orthorhombic Pt6Cu5As (001) [Immm, no. 71], slab thickness = 17.6 Å
functional: DFT-PBEsol
workfunction: 5.24 eV

triclinic Pd3Cu7 [P-1, no. 2], Zn_Pd (next to 12 Cu), 1 out of 9
functional: DFT-r2SCAN
lattice parameter a: 3.725 angstrom
b: 5.184 angstrom
c: 6.923 angstrom
average distance from the impurity site to the 12 nearest atoms: 2.577 angstrom
atomic volume change ΔΩ/Ω0: -0.524 %

tetragonal Co3Ni2Si5 (110) [P4/mmm, no. 123], slab thickness = 7.9 Å
functional: DFT-PBEsol
workfunction: 4.81 eV

cubic Nb15Rh [Pm-3m, no. 221], Ta_Nb (site 4 of 4), 1 out of 30
functional: DFT-HSE06
density of states N(E) averaged over approximately EF ± 0.4 eV: 0.960 states/eV per atom

Y2C, (10-11)-cut slab, ca. 9 Å thick, outermost yttrium exchanged for lutetium
functional: DFT-HSE06
workfunction: 2.88 eV

tetragonal Ba5Mg4Ga (110) [P4/mmm, no. 123], slab thickness = 8.8 Å
functional: DFT-HSE06
density of states N(E) averaged over approximately EF ± 0.2 eV: 0.885 states/eV per atom

In5AlN5As [P3m1], neutral In interstitial, 36-atom cell
functional: DFT-r2SCAN
maximum host-atom displacement Δr_max: 2.446 angstrom

rhombohedral Ga4N3P [R3m, no. 160], neutral Vac_Ga (site 2 of 4), relative to the pure elements, supercell of 32 atoms
functional: DFT-PBEsol
formation energy E_f: 4.54 eV

monoclinic In2GaN3 [Cc, no. 9], neutral Vac_N (site 2 of 3), relative to the pure elements, supercell of 36 atoms
functional: DFT-HSE06
remark: doubtful: it includes the strain energy of another functional's geometry
formation energy E_f: 2.17 eV

trigonal Pt7Au2 (0001) [P-31m, no. 162], slab thickness = 6.9 Å
functional: DFT-r2SCAN
density of states N(E) averaged over approximately EF ± 0.2 eV: 1.647 states/eV per atom

spinel Sc2ZnO4, Cu_Zn, 1 out of 4
functional: DFT-r2SCAN
lattice parameter a: 8.725 angstrom
average distance from the impurity site to the 4 nearest atoms: 2.016 angstrom
atomic volume change ΔΩ/Ω0: -0.062 %

hexagonal DyAgSn (10-10) [P63mc, no. 186], slab thickness = 4.1 Å
functional: CHGNet 0.3.0 (machine-learned potential)
surface energy per unit area: 0.70 J m-2

tetragonal Rh3NiAl4 [P4/mmm, no. 123], Ir_Rh (14-fold site), 1 out of 12
functional: DFT-PBEsol
density of states N(E) averaged over approximately EF ± 0.4 eV: 0.359 states/eV per atom

TeO3 [R-3c]
functional: DFT-PBEsol
E_f: -0.88 eV/atom
lab value: formation enthalpy = -348 kJ/mol (298 K)

orthorhombic MoAl2 (001) [Cmcm, no. 63], slab thickness = 7.3 Å
functional: SCAN+rVV10
remark: doubtful: it includes the strain energy of another functional's geometry
surface energy per unit area: 2.59 J m-2

hexagonal Ni3GeTe2 [P63/mmc, no. 194]
functional: r²SCAN+rVV10
density of states N(E) averaged over approximately EF ± 0.4 eV: 0.540 states/eV per atom